cleavage of the Si–O bond in Si(CH3)3-OSiH3, a molecular model of low-k organosilicate glass, by the H2PO4⁻ ion in water, 3 additional explicit water molecules, 1 M etchant, direct pathway without adduct formation by ωB97M-V/SMD//B3LYP-D4 (remark: this method missed its lab check) -> ΔG‡ component at 25 °C from the electronic energy in vacuum -27.5 kJ mol⁻¹, continuum solvation contribution to ΔG‡ at 25 °C 82.1 kJ mol⁻¹, ΔZPE term of the free-energy barrier ΔG‡ at 25 °C 5.2 kJ mol⁻¹, thermal enthalpy component of the free energy barrier at 25 °C -0.6 kJ mol⁻¹, entropic contribution (−TΔS‡) to the Gibbs free energy of activation at 25 °C 55.9 kJ mol⁻¹
fluorinated (-111) surface of monoclinic HfO2 with 18.3 F atoms per nm², ligand transfer F* + AlCl(CH3)2 → Cl* + AlF(CH3)2, which hands Cl to a top Hf atom (originally bonded to 5 F and 3 O), surface unit cell of 1.31 nm² by r2SCAN+rVV10 (remark: the starting site has a lower form; the surface is metastable, as it has a lower form) -> ΔE_ZPE for the barrier measured from the adsorbed state -0.01 eV, zero-point energy correction to the transition-state energy, relative to the separated reactants 0.05 eV, ZPE contribution to the adsorption energy of the unreacted adsorbed state 0.06 eV